Simulation summary

Calculations on Cu self-diffusion along the Σ27 (115)[1-10] symmetric tilt grain boundary in fcc Cu with RPBE (remark: the same calculation in r2SCAN missed its lab check) yield an activation energy for Cu vacancy migration along [1-10] of 0.30 eV, an activation energy for Cu vacancy migration along [55-2] of 0.57 eV and an Em of the Cu self-interstitial along [1-10] of 0.29 eV.